Computed values

| Compound | System | Functional | Remark | C 1s chemical shift referenced to the carbon atom bonded to 2 O in the free CO2 molecule [eV] | Final-state term of ΔBE(C 1s) vs. gas-phase CO2 (reference C bonded to 2 O) [eV] |
|---|---|---|---|---|---|
| α-cristobalite SiO2(101) surface with 4.9 Si-CH3 groups per nm² | C atom (in CO2; bonded to 2 O, and to C of the surface) of reacted CO2 (turned into C2H3O2 (with CH3 from the slab, on Si)), at a coverage of 0.61/nm² | r2SCAN ΔSCF on r2SCAN+rVV10 geometries | not checked against measurements; other products may be lower; less sure, as electrons probably drifted into a level that the hole pulls down | -3.54 | -2.23 |